Relaxed structures from a DFT study of W at the coincidence interface of Rh(111) with N-terminated wurtzite AlN(000-1)

They can include metastable forms and reference structures, such as a clean host or a free molecule. Learned potentials proposed many of the starting structures, and made any amorphous part.

A periodic cell (Al36N36Rh83W), relaxed in r2SCAN with the first 30 atoms held:
156
Lattice="8.0621 4.6547 0 -8.0621 4.6547 0 0 0 25.6194" pbc="T T T"
N -0.891 1.541 21.264
N -3.59 3.099 21.264
N 1.785 3.099 21.264
N -6.266 4.657 21.264
N -0.891 4.657 21.264
N 4.484 4.657 21.264
N -3.579 6.196 21.264
N 1.796 6.196 21.264
N -0.902 7.754 21.264
Al -2.676 1.566 21.894
Al 2.699 1.566 21.894
Al -0.02 3.099 21.894
Al 5.354 3.098 21.894
Al -2.676 4.632 21.894
Al 2.699 4.632 21.894
Al 0.011 6.221 21.894
Al 2.667 7.753 21.894
Al 0.012 9.287 21.894
Rh -1.791 3.099 24.238
Rh 3.584 3.099 24.238
Rh 0.897 7.754 24.238
Rh -0.451 0.773 24.287
Rh -4.474 3.101 24.287
Rh 0.9 3.101 24.287
Rh -5.821 5.422 24.287
Rh -3.138 5.429 24.287
Rh -0.447 5.422 24.287
Rh 2.237 5.428 24.287
Rh 4.928 5.422 24.287
Rh -1.787 7.756 24.287
Rh -3.124 2.306 0.845
Rh -0.441 2.341 0.845
Rh 2.251 2.307 0.843
Rh -7.187 4.648 0.845
Rh -1.813 4.647 0.845
Rh 3.563 4.646 0.843
Rh -3.13 6.995 0.844
Rh -0.437 6.961 0.845
Rh 2.246 6.995 0.845
Rh 0.897 4.648 0.856
Rh 6.267 4.648 0.856
Rh -4.48 4.652 0.856
Rh -1.788 1.546 3.031
Rh 0.891 1.545 3.03
Rh -5.826 3.879 3.033
Rh -3.138 3.87 3.031
Rh -0.451 3.878 3.031
Rh 2.237 3.868 3.035
Rh 4.922 3.879 3.035
Rh -4.473 6.203 3.034
Rh -1.789 6.2 3.03
Rh 0.901 6.201 3.032
Rh 3.582 6.206 3.03
Rh -0.451 8.524 3.033
Rh -0.452 0.768 5.237
Rh -4.482 3.101 5.237
Rh -1.794 3.098 5.221
Rh 0.896 3.095 5.229
Rh 3.581 3.098 5.242
Rh -5.826 5.428 5.224
Rh -3.136 5.428 5.229
Rh -0.448 5.424 5.236
Rh 2.24 5.424 5.224
Rh 4.921 5.425 5.228
Rh -1.796 7.751 5.225
Rh 0.893 7.752 5.228
Rh -3.138 2.323 7.416
Rh -0.451 2.322 7.416
Rh 2.238 2.326 7.434
Rh -4.481 4.646 7.425
Rh -1.794 4.649 7.416
Rh 3.583 4.646 7.434
Rh -7.161 4.651 7.422
Rh 0.89 4.651 7.425
Rh 6.27 4.652 7.425
Rh -3.141 6.976 7.434
Rh -0.457 6.983 7.422
Rh 2.235 6.969 7.422
Rh -1.765 1.537 9.611
Rh 0.888 1.552 9.614
Rh -5.834 3.911 9.609
Rh -3.161 3.853 9.611
Rh -0.458 3.904 9.611
Rh -1.797 6.194 9.614
Rh 0.929 6.19 9.609
Rh 3.588 6.203 9.614
Rh -0.479 8.503 9.608
Rh 2.243 3.825 9.655
Rh 4.878 3.892 9.655
Rh -4.443 6.23 9.655
Rh -1.796 3.096 11.709
Rh 0.89 7.753 11.698
Rh -0.399 0.677 11.795
Rh -4.592 3.096 11.795
Rh 0.79 3.09 11.805
Rh -3.081 5.341 11.803
Rh 2.312 5.32 11.762
Rh -5.774 5.541 11.762
Rh -0.397 5.518 11.795
Rh 4.966 5.517 11.804
Rh -1.925 7.737 11.762
W 3.578 3.097 12.206
N -0.015 0.021 13.825
N 2.733 1.632 13.777
N -5.346 3.094 13.827
N 0.014 3.095 13.85
N 5.274 3.095 13.778
N 2.736 4.564 13.778
N -2.696 4.663 13.848
N -0.021 6.174 13.826
N 5.363 6.186 13.849
Al -6.264 4.659 14.311
Al 1.794 6.187 14.311
Al -0.912 7.754 14.311
Al -0.906 1.557 14.372
Al -3.571 3.097 14.372
Al 1.739 3.098 14.445
Al -0.904 4.636 14.372
Al 4.503 4.691 14.444
Al -3.561 6.155 14.444
N -6.265 4.66 16.233
N 1.796 6.189 16.234
N -0.909 7.753 16.234
N -0.902 1.554 16.284
N -3.575 3.098 16.284
N 1.796 3.098 16.312
N -0.901 4.641 16.284
N 4.475 4.644 16.312
N -3.587 6.205 16.312
Al -0.002 6.201 16.838
Al 2.686 7.752 16.838
Al -0.001 9.304 16.838
Al -2.684 1.554 16.885
Al -0.01 3.097 16.885
Al -2.684 4.641 16.885
Al 2.682 4.657 16.89
Al -5.38 6.193 16.89
Al -2.68 7.752 16.89
N 0.002 6.206 18.748
N 2.682 7.753 18.748
N 0.002 9.3 18.748
N -0.002 3.098 18.776
N -2.687 4.648 18.776
N 2.686 4.652 18.777
N -5.376 6.199 18.777
N 5.375 6.203 18.776
N -2.684 7.753 18.777
Al -0.892 1.541 19.363
Al -3.59 3.098 19.363
Al 1.788 3.098 19.369
Al -6.272 4.646 19.362
Al -0.892 4.656 19.363
Al 4.481 4.653 19.369
Al -3.581 6.198 19.369
Al 1.789 6.205 19.362
Al -0.892 7.753 19.362

A periodic cell (Al36N36Rh83W), relaxed in r2SCAN with the first 30 atoms held:
156
Lattice="8.0621 4.6547 0 -8.0621 4.6547 0 0 0 25.6194" pbc="T T T"
N -0.891 1.541 21.264
N -3.59 3.099 21.264
N 1.785 3.099 21.264
N -6.266 4.657 21.264
N -0.891 4.657 21.264
N 4.484 4.657 21.264
N -3.579 6.196 21.264
N 1.796 6.196 21.264
N -0.902 7.754 21.264
Al -2.676 1.566 21.894
Al 2.699 1.566 21.894
Al -0.02 3.099 21.894
Al 5.354 3.098 21.894
Al -2.676 4.632 21.894
Al 2.699 4.632 21.894
Al 0.011 6.221 21.894
Al 2.667 7.753 21.894
Al 0.012 9.287 21.894
Rh -1.791 3.099 24.238
Rh 3.584 3.099 24.238
Rh 0.897 7.754 24.238
Rh -0.451 0.773 24.287
Rh -4.474 3.101 24.287
Rh 0.9 3.101 24.287
Rh -5.821 5.422 24.287
Rh -3.138 5.429 24.287
Rh -0.447 5.422 24.287
Rh 2.237 5.428 24.287
Rh 4.928 5.422 24.287
Rh -1.787 7.756 24.287
Rh -3.123 2.306 0.846
Rh -0.441 2.342 0.845
Rh 2.253 2.306 0.847
Rh -7.186 4.648 0.841
Rh -1.811 4.647 0.844
Rh 3.563 4.647 0.842
Rh -3.128 6.996 0.841
Rh -0.435 6.962 0.847
Rh 2.247 6.996 0.843
Rh -4.478 4.649 0.855
Rh 0.894 4.649 0.857
Rh 6.27 4.651 0.854
Rh -1.785 1.548 3.032
Rh 0.896 1.549 3.025
Rh -5.825 3.88 3.032
Rh -3.136 3.869 3.031
Rh -0.449 3.879 3.039
Rh 2.239 3.869 3.031
Rh 4.926 3.88 3.031
Rh -4.473 6.203 3.031
Rh -1.79 6.202 3.024
Rh 0.903 6.202 3.03
Rh 3.584 6.202 3.027
Rh -0.448 8.522 3.03
Rh -0.446 0.761 5.212
Rh -4.474 3.101 5.23
Rh -1.788 3.1 5.237
Rh 0.893 3.099 5.235
Rh 3.58 3.104 5.228
Rh -5.828 5.429 5.232
Rh -3.144 5.434 5.208
Rh -0.449 5.425 5.235
Rh 2.25 5.433 5.213
Rh 4.932 5.43 5.232
Rh -1.792 7.75 5.234
Rh 0.897 7.75 5.231
Rh -3.143 2.325 7.422
Rh -0.445 2.335 7.447
Rh 2.241 2.326 7.421
Rh -7.16 4.649 7.42
Rh -1.776 4.647 7.439
Rh 0.892 4.646 7.444
Rh -4.476 4.651 7.437
Rh 3.591 4.653 7.424
Rh 6.273 4.651 7.44
Rh -3.137 6.972 7.418
Rh -0.451 6.985 7.425
Rh 2.24 6.971 7.421
Rh -1.748 1.558 9.618
Rh 0.892 1.554 9.627
Rh -3.13 3.847 9.612
Rh 2.202 3.842 9.62
Rh -5.83 3.899 9.614
Rh 4.919 3.897 9.616
Rh -4.445 6.197 9.612
Rh -1.772 6.164 9.637
Rh 0.913 6.171 9.626
Rh 3.583 6.2 9.634
Rh -0.463 8.507 9.617
W -0.454 3.886 9.669
Rh -1.774 3.108 11.735
Rh 3.595 3.097 11.713
Rh 0.904 7.768 11.717
Rh -0.391 0.675 11.815
Rh -4.6 3.096 11.807
Rh 0.803 3.099 11.805
Rh -3.078 5.332 11.815
Rh 2.307 5.328 11.819
Rh -5.752 5.521 11.809
Rh 4.982 5.536 11.814
Rh -0.4 5.569 11.802
Rh -1.904 7.765 11.809
N -0.013 0.013 13.835
N -5.361 3.097 13.834
N 0.01 3.098 13.82
N -2.7 4.664 13.836
N 2.674 4.666 13.841
N -5.393 6.189 13.834
N 5.355 6.181 13.839
N -2.669 7.75 13.832
N -0.013 6.179 13.861
Al -0.907 1.551 14.375
Al -3.584 3.096 14.378
Al 1.791 3.1 14.383
Al -6.277 4.645 14.375
Al -0.902 4.643 14.382
Al 4.472 4.64 14.378
Al -3.592 6.206 14.373
Al 1.783 6.205 14.382
Al -0.891 7.751 14.379
N -0.903 1.552 16.283
N -3.58 3.098 16.286
N 1.792 3.098 16.287
N -6.277 4.644 16.284
N -0.904 4.64 16.289
N 4.472 4.641 16.287
N -3.59 6.206 16.283
N 1.788 6.207 16.29
N -0.893 7.754 16.287
Al -0.003 3.097 16.874
Al -2.692 4.651 16.87
Al 2.684 4.651 16.872
Al 8.058 4.652 16.869
Al -5.379 6.198 16.869
Al -0.004 6.198 16.867
Al 5.37 6.198 16.869
Al -2.688 7.751 16.871
Al 2.687 7.753 16.871
N -0.002 3.098 18.774
N -2.689 4.65 18.772
N 2.686 4.649 18.773
N -5.376 6.202 18.771
N -0.002 6.201 18.771
N 5.373 6.201 18.771
N -2.689 7.752 18.773
N 2.686 7.754 18.773
N -0.001 9.305 18.772
Al -0.896 1.545 19.36
Al -3.586 3.098 19.359
Al 1.788 3.098 19.36
Al -6.271 4.652 19.359
Al -0.896 4.652 19.359
Al 4.479 4.651 19.359
Al -3.584 6.2 19.36
Al 1.791 6.2 19.359
Al -0.899 7.753 19.358

A periodic cell (Al36N36Rh83W), relaxed in r2SCAN with the first 30 atoms held:
156
Lattice="8.0621 4.6547 0 -8.0621 4.6547 0 0 0 25.6194" pbc="T T T"
N -0.891 1.541 21.264
N -3.59 3.099 21.264
N 1.785 3.099 21.264
N -6.266 4.657 21.264
N -0.891 4.657 21.264
N 4.484 4.657 21.264
N -3.579 6.196 21.264
N 1.796 6.196 21.264
N -0.902 7.754 21.264
Al -2.676 1.566 21.894
Al 2.699 1.566 21.894
Al -0.02 3.099 21.894
Al 5.354 3.098 21.894
Al -2.676 4.632 21.894
Al 2.699 4.632 21.894
Al 0.011 6.221 21.894
Al 2.667 7.753 21.894
Al 0.012 9.287 21.894
Rh -1.791 3.099 24.238
Rh 3.584 3.099 24.238
Rh 0.897 7.754 24.238
Rh -0.451 0.773 24.287
Rh -4.474 3.101 24.287
Rh 0.9 3.101 24.287
Rh -5.821 5.422 24.287
Rh -3.138 5.429 24.287
Rh -0.447 5.422 24.287
Rh 2.237 5.428 24.287
Rh 4.928 5.422 24.287
Rh -1.787 7.756 24.287
Rh -3.123 2.306 0.842
Rh -0.441 2.34 0.846
Rh 2.249 2.306 0.845
Rh -7.187 4.648 0.845
Rh -1.813 4.647 0.843
Rh 3.561 4.646 0.842
Rh -3.13 6.996 0.843
Rh -0.436 6.962 0.843
Rh 2.245 6.997 0.842
Rh -4.48 4.649 0.86
Rh 6.268 4.649 0.86
Rh 0.894 4.651 0.859
Rh -1.787 1.547 3.033
Rh 0.894 1.547 3.034
Rh -5.828 3.879 3.033
Rh -3.14 3.869 3.032
Rh -0.452 3.878 3.031
Rh 2.235 3.869 3.033
Rh 4.922 3.879 3.033
Rh -4.476 6.202 3.031
Rh -1.793 6.202 3.028
Rh 0.9 6.201 3.032
Rh 3.581 6.202 3.025
Rh -0.451 8.524 3.031
Rh -0.447 0.772 5.238
Rh -4.488 3.099 5.232
Rh -1.805 3.104 5.212
Rh 0.892 3.095 5.238
Rh 3.589 3.103 5.211
Rh -5.83 5.428 5.238
Rh -3.141 5.428 5.232
Rh -0.452 5.422 5.232
Rh 2.239 5.421 5.232
Rh 4.926 5.43 5.232
Rh 0.892 7.742 5.212
Rh -1.792 7.754 5.233
Rh -3.143 2.328 7.424
Rh -0.442 2.312 7.439
Rh 2.221 2.32 7.439
Rh -4.478 4.647 7.44
Rh 6.262 4.648 7.44
Rh -7.165 4.663 7.439
Rh -1.792 4.651 7.42
Rh 0.893 4.656 7.439
Rh 3.586 4.65 7.424
Rh -3.14 6.975 7.42
Rh -0.454 6.98 7.42
Rh 2.233 6.971 7.424
Rh -1.729 1.54 9.626
Rh -3.155 3.85 9.62
Rh 2.193 3.821 9.625
Rh -5.854 3.936 9.625
Rh -0.459 3.888 9.609
Rh 4.908 3.899 9.62
Rh -4.469 6.199 9.611
Rh -1.798 6.202 9.634
Rh 0.919 6.201 9.62
Rh 3.578 6.2 9.631
Rh -0.461 8.516 9.611
W 0.89 1.546 9.706
Rh -1.798 3.092 11.722
Rh 3.569 3.098 11.721
Rh 0.893 7.756 11.721
Rh -0.431 0.67 11.811
Rh -4.591 3.091 11.808
Rh 0.791 3.13 11.811
Rh -3.068 5.321 11.813
Rh 2.293 5.338 11.807
Rh -5.752 5.495 11.811
Rh -0.399 5.542 11.814
Rh 4.969 5.521 11.807
Rh -1.926 7.743 11.814
N 0.001 0.011 13.832
N -5.353 3.098 13.835
N 0.015 3.087 13.834
N -2.699 4.667 13.837
N 2.675 4.665 13.832
N -5.391 6.191 13.833
N -0.012 6.181 13.838
N 5.365 6.18 13.834
N -2.665 7.751 13.84
Al -0.899 1.547 14.382
Al -3.576 3.096 14.375
Al 1.794 3.098 14.382
Al -6.271 4.645 14.382
Al -0.899 4.639 14.374
Al 4.474 4.642 14.375
Al -3.59 6.207 14.373
Al 1.788 6.207 14.375
Al -0.886 7.753 14.374
N -0.899 1.549 16.287
N -3.575 3.096 16.284
N 1.796 3.099 16.287
N -6.272 4.644 16.287
N -0.899 4.642 16.283
N 4.474 4.643 16.284
N -3.587 6.207 16.283
N 1.789 6.207 16.284
N -0.887 7.753 16.284
Al 0.001 3.097 16.871
Al -2.689 4.651 16.868
Al 2.686 4.652 16.87
Al -5.375 6.2 16.871
Al -0.001 6.198 16.867
Al 5.373 6.197 16.87
Al -2.684 7.752 16.867
Al 2.691 7.752 16.87
Al 0 9.304 16.871
N 0 3.098 18.772
N -2.687 4.65 18.771
N 2.688 4.65 18.772
N -5.374 6.202 18.772
N 0.001 6.201 18.77
N 5.375 6.201 18.772
N -2.687 7.753 18.77
N 2.688 7.753 18.772
N 0.001 9.304 18.772
Al -0.894 1.544 19.359
Al -3.584 3.098 19.359
Al 1.79 3.099 19.359
Al -6.268 4.651 19.359
Al -0.895 4.652 19.359
Al 4.48 4.651 19.359
Al -3.581 6.2 19.359
Al 1.793 6.2 19.359
Al -0.897 7.752 19.359

A periodic cell (Al36N36Rh83W), relaxed in r2SCAN with the first 30 atoms held:
156
Lattice="8.0621 4.6547 0 -8.0621 4.6547 0 0 0 25.6194" pbc="T T T"
N -0.891 1.541 21.264
N -3.59 3.099 21.264
N 1.785 3.099 21.264
N -6.266 4.657 21.264
N -0.891 4.657 21.264
N 4.484 4.657 21.264
N -3.579 6.196 21.264
N 1.796 6.196 21.264
N -0.902 7.754 21.264
Al -2.676 1.566 21.894
Al 2.699 1.566 21.894
Al -0.02 3.099 21.894
Al 5.354 3.098 21.894
Al -2.676 4.632 21.894
Al 2.699 4.632 21.894
Al 0.011 6.221 21.894
Al 2.667 7.753 21.894
Al 0.012 9.287 21.894
Rh -1.791 3.099 24.238
Rh 3.584 3.099 24.238
Rh 0.897 7.754 24.238
Rh -0.451 0.773 24.287
Rh -4.474 3.101 24.287
Rh 0.9 3.101 24.287
Rh -5.821 5.422 24.287
Rh -3.138 5.429 24.287
Rh -0.447 5.422 24.287
Rh 2.237 5.428 24.287
Rh 4.928 5.422 24.287
Rh -1.787 7.756 24.287
Rh -3.133 2.305 0.842
Rh -0.452 2.34 0.842
Rh 2.24 2.306 0.844
Rh -7.197 4.647 0.841
Rh -1.821 4.645 0.841
Rh 3.551 4.645 0.842
Rh -3.14 6.994 0.842
Rh -0.445 6.96 0.842
Rh 2.235 6.994 0.843
Rh -4.49 4.649 0.855
Rh 0.884 4.648 0.855
Rh 6.259 4.649 0.855
Rh -1.807 1.544 3.032
Rh 0.875 1.546 3.024
Rh -5.846 3.877 3.028
Rh -3.156 3.866 3.026
Rh -0.47 3.876 3.032
Rh 2.218 3.867 3.031
Rh 4.904 3.877 3.028
Rh -4.489 6.198 3.033
Rh -1.812 6.199 3.02
Rh 0.882 6.203 3.033
Rh 3.563 6.199 3.023
Rh -0.47 8.521 3.028
Rh -0.475 0.769 5.225
Rh -4.508 3.094 5.225
Rh -1.819 3.094 5.225
Rh 0.865 3.093 5.232
Rh 3.553 3.097 5.222
Rh -5.853 5.424 5.223
Rh -3.169 5.426 5.215
Rh -0.477 5.422 5.225
Rh 2.212 5.422 5.226
Rh 4.898 5.424 5.225
Rh -1.82 7.747 5.225
Rh 0.867 7.746 5.22
Rh -3.171 2.327 7.417
Rh -0.485 2.316 7.424
Rh 2.196 2.322 7.416
Rh -7.197 4.631 7.387
Rh -4.52 4.648 7.433
Rh 0.859 4.646 7.433
Rh 6.241 4.645 7.429
Rh -1.839 4.655 7.386
Rh 3.565 4.652 7.398
Rh -3.175 6.969 7.417
Rh -0.49 6.967 7.419
Rh 2.205 6.965 7.422
Rh -1.815 1.525 9.604
Rh 2.175 3.84 9.616
Rh -5.884 3.905 9.618
Rh -3.197 3.855 9.596
Rh 4.875 3.902 9.611
Rh -4.483 6.19 9.612
Rh -1.834 6.188 9.628
Rh 0.893 6.207 9.608
Rh 3.543 6.195 9.632
Rh -0.504 8.496 9.598
Rh 0.854 1.563 9.654
Rh -0.474 3.879 9.651
Rh -1.855 3.073 11.699
Rh 3.538 3.084 11.707
Rh 0.834 7.751 11.708
Rh -0.42 0.684 11.806
Rh -4.66 3.085 11.82
W 0.676 3.101 11.791
Rh -3.135 5.32 11.806
Rh 2.238 5.285 11.828
Rh -0.408 5.516 11.802
Rh 4.921 5.507 11.81
Rh -5.813 5.555 11.817
Rh -1.951 7.749 11.824
N 0.012 0.012 13.833
N -2.668 1.544 13.829
N 0.112 3.097 13.786
N -2.665 4.659 13.829
N 0.009 6.189 13.835
N -2.646 7.754 13.848
N -5.333 3.098 13.854
N 2.696 4.667 13.866
N -5.364 6.193 13.858
Al -0.87 1.551 14.368
Al -3.558 3.102 14.378
Al -6.253 4.643 14.378
Al -0.869 4.647 14.368
Al 4.504 4.652 14.374
Al -3.557 6.202 14.374
Al 1.806 6.213 14.384
Al -0.87 7.756 14.377
Al 1.871 3.1 14.454
N -0.877 1.561 16.274
N -3.559 3.1 16.287
N 1.816 3.099 16.324
N -6.258 4.646 16.288
N -0.876 4.638 16.274
N 4.494 4.648 16.285
N -3.568 6.206 16.285
N 1.804 6.209 16.293
N -0.872 7.755 16.286
Al -2.67 1.548 16.868
Al -5.356 3.1 16.872
Al 0.015 3.099 16.887
Al -8.047 4.654 16.869
Al -2.669 4.651 16.868
Al 2.708 4.663 16.884
Al -5.354 6.191 16.884
Al 0.014 6.2 16.87
Al -2.668 7.755 16.869
N -2.675 1.548 18.77
N -5.364 3.1 18.773
N 0.008 3.099 18.779
N -8.053 4.652 18.77
N -2.675 4.651 18.77
N 2.699 4.653 18.779
N -5.363 6.2 18.779
N 0.009 6.201 18.771
N -2.678 7.754 18.771
Al -0.886 1.545 19.364
Al -3.575 3.1 19.36
Al 1.801 3.099 19.363
Al -6.261 4.651 19.363
Al -0.886 4.654 19.365
Al 4.492 4.653 19.362
Al -3.57 6.2 19.362
Al 1.801 6.202 19.362
Al -0.889 7.754 19.36

A slab (Al36N36Rh84W, net moment 3.4 μB), relaxed in r2SCAN with the first 30 atoms held:
157
Lattice="8.0621 4.6547 0 -8.0621 4.6547 0 0 0 36.51" pbc="T T F"
N -0.891 1.541 13.892
N -3.589 3.099 13.892
N 1.785 3.099 13.892
N -6.266 4.657 13.892
N -0.891 4.657 13.892
N 4.484 4.657 13.892
N -3.578 6.196 13.892
N 1.796 6.196 13.892
N -0.902 7.754 13.892
Al -2.676 1.566 14.522
Al 2.699 1.566 14.522
Al -0.02 3.099 14.522
Al 5.354 3.098 14.522
Al -2.675 4.632 14.522
Al 2.699 4.632 14.522
Al 0.012 6.221 14.522
Al 2.667 7.753 14.522
Al 0.012 9.287 14.522
Rh -0.451 0.773 16.915
Rh -4.474 3.101 16.915
Rh -1.79 3.099 16.866
Rh 0.9 3.101 16.915
Rh 3.584 3.099 16.866
Rh -5.821 5.422 16.915
Rh -3.138 5.429 16.915
Rh -0.447 5.422 16.915
Rh 2.237 5.428 16.915
Rh 4.928 5.422 16.915
Rh -1.787 7.756 16.915
Rh 0.897 7.754 16.866
W -4.478 4.651 5.472
N -5.299 3.228 6.314
N -2.835 4.651 6.314
N -5.3 6.074 6.314
N -0.009 3.082 6.548
N 5.385 3.116 6.522
N 2.709 4.65 6.549
N 8.044 4.65 6.522
N -0.009 6.22 6.549
N 5.385 6.186 6.522
Al -0.908 1.524 6.918
Al 1.752 3.168 6.93
Al -0.815 4.65 6.93
Al 4.508 4.651 6.919
Al 1.753 6.133 6.931
Al -0.909 7.778 6.919
Al -3.48 2.923 7.166
Al -6.474 4.651 7.166
Al -3.48 6.379 7.167
N 1.814 3.062 8.879
N -0.938 4.651 8.879
N 1.814 6.239 8.879
N -0.896 1.544 8.951
N -3.593 3.117 8.981
N -6.248 4.651 8.981
N 4.483 4.651 8.951
N -3.592 6.184 8.982
N -0.897 7.756 8.951
Al -0.004 3.09 9.421
Al 2.699 4.65 9.423
Al -0.004 6.211 9.423
Al 2.682 1.56 9.549
Al 5.393 3.13 9.493
Al -2.672 4.65 9.548
Al 8.028 4.65 9.493
Al 5.394 6.172 9.493
Al 2.681 7.742 9.548
N -2.687 1.552 11.416
N 0.004 3.107 11.377
N -2.683 4.649 11.433
N 2.68 4.649 11.378
N -5.374 6.205 11.433
N 0.006 6.195 11.378
N -2.689 7.751 11.416
N 2.686 7.752 11.433
N 0.005 9.304 11.416
Al -0.889 1.553 11.959
Al -3.581 3.093 11.989
Al 1.783 3.112 11.969
Al -6.276 4.653 11.989
Al -0.879 4.653 11.969
Al 4.472 4.653 11.959
Al -3.577 6.206 11.989
Al 1.786 6.187 11.969
Al -0.893 7.746 11.959
Rh -3.124 2.306 19.093
Rh -0.442 2.341 19.093
Rh 2.251 2.306 19.093
Rh -7.188 4.647 19.093
Rh -4.48 4.649 19.105
Rh -1.813 4.647 19.093
Rh 0.895 4.649 19.105
Rh 3.562 4.647 19.093
Rh 6.269 4.649 19.105
Rh -3.129 6.995 19.093
Rh -0.437 6.96 19.093
Rh 2.246 6.995 19.093
Rh -1.786 1.546 21.281
Rh 0.893 1.546 21.276
Rh -5.829 3.879 21.281
Rh -3.14 3.866 21.281
Rh -0.454 3.879 21.281
Rh 2.234 3.866 21.281
Rh 4.92 3.88 21.281
Rh -4.473 6.201 21.281
Rh -1.794 6.201 21.276
Rh 0.901 6.2 21.281
Rh 3.58 6.201 21.276
Rh -0.453 8.52 21.281
Rh -0.45 0.77 23.478
Rh -4.481 3.097 23.478
Rh -1.794 3.097 23.478
Rh 0.894 3.097 23.478
Rh 3.581 3.097 23.478
Rh -5.826 5.424 23.478
Rh -3.138 5.425 23.478
Rh -0.451 5.424 23.478
Rh 2.237 5.425 23.478
Rh 4.923 5.424 23.478
Rh -1.794 7.751 23.478
Rh 0.893 7.751 23.478
Rh -3.138 2.322 25.683
Rh -0.45 2.321 25.683
Rh 2.237 2.322 25.683
Rh -7.168 4.649 25.683
Rh -4.481 4.649 25.683
Rh -1.793 4.649 25.683
Rh 0.893 4.649 25.683
Rh 3.581 4.649 25.683
Rh 6.268 4.649 25.683
Rh -3.138 6.975 25.683
Rh -0.451 6.976 25.683
Rh 2.237 6.975 25.683
Rh -1.794 1.546 27.862
Rh 0.893 1.546 27.863
Rh -5.825 3.872 27.863
Rh -3.137 3.873 27.863
Rh -0.45 3.872 27.862
Rh 2.237 3.873 27.863
Rh 4.925 3.872 27.862
Rh -4.482 6.2 27.862
Rh -1.794 6.2 27.863
Rh 0.893 6.2 27.862
Rh 3.581 6.2 27.863
Rh -0.45 8.528 27.862
Rh -0.453 0.768 30.015
Rh -4.484 3.095 30.016
Rh -1.797 3.095 30.015
Rh 0.89 3.096 30.016
Rh 3.578 3.095 30.015
Rh -5.828 5.423 30.015
Rh -3.14 5.423 30.015
Rh -0.453 5.423 30.015
Rh 2.235 5.423 30.015
Rh 4.922 5.423 30.015
Rh -1.797 7.75 30.015
Rh 0.891 7.75 30.015
